DFT results

We ran DFT-r2SCAN on In₃Rh₂Ti₂ (R-3m, #166) and found that its nearest neighbours (Ti–Rh) is 2.62 Å, its nearest neighbours (Ti–In) is 2.82 Å and its nearest neighbours (Rh–In) is 2.85 Å.

We ran DFT-r2SCAN on Pu₂ThO₆ (P-3m1, #164) and found that its nearest neighbours (Pu–O) is 2.35 Å and its nearest neighbours (Th–O) is 2.38 Å.

When NbV3Cr4 (P4/mmm) is calculated with DFT-r2SCAN, the nearest neighbours (V–Cr) is 2.57 Å and the nearest neighbours (Nb–Cr) is 2.63 Å.

When SnSrBa₂S₄ (Imma, #74) is calculated with r2SCAN+rVV10, the nearest neighbours (Sn–S) is 3.01 Å, the nearest neighbours (Sr–S) is 3.02 Å and the nearest neighbours (Ba–S) is 3.14 Å.

We ran r2SCAN+rVV10 on TmTl₂CsCl₆ (R3, #146) and found that its nearest neighbours (Tm–Cl) is 2.58 Å, its nearest neighbours (Tl–Cl) is 3.10 Å and its nearest neighbours (Cs–Cl) is 3.29 Å.

We ran r2SCAN+rVV10 on UCa₂SrS₆ (R3, #146) and found that its nearest neighbours (U–S) is 2.56 Å, its nearest neighbours (Ca–S) is 2.75 Å and its nearest neighbours (Sr–S) is 2.88 Å.

When AuCeNaSe₃ (P2₁/m, #11) is calculated with r2SCAN+rVV10, the nearest neighbours (Au–Se) is 2.53 Å, the nearest neighbours (Ce–Se) is 2.83 Å and the nearest neighbours (Na–Se) is 3.01 Å.

We ran r2SCAN+rVV10 on K2TeSe4 (C2/m) and found that its nearest neighbours (Se–Se) is 2.39 Å, its nearest neighbours (Te–Se) is 2.83 Å and its nearest neighbours (K–Se) is 3.34 Å.

When Zn₂Mg₉Ca (I4₁/amd, #141) is calculated with DFT-r2SCAN, the nearest neighbours (Mg–Zn) is 2.85 Å, the nearest neighbours (Mg–Mg) is 2.94 Å and the nearest neighbours (Ca–Mg) is 3.65 Å.

We ran DFT-r2SCAN on Nb₂HfN (P4/nmm, #129) and found that its nearest neighbours (Hf–N) is 2.17 Å, its nearest neighbours (Nb–N) is 2.17 Å and its nearest neighbours (Nb–Nb) is 2.80 Å.

When SnAlCuSe₄ (I-4, #82) is calculated with r2SCAN+rVV10, the nearest neighbours (Al–Se) is 2.40 Å, the nearest neighbours (Cu–Se) is 2.42 Å and the nearest neighbours (Sn–Se) is 2.56 Å.

We ran DFT-r2SCAN on Al₂CaSi₂ (I4/mmm, #139) and found that its nearest neighbours (Al–Si) is 2.54 Å and its nearest neighbours (Ca–Si) is 3.19 Å.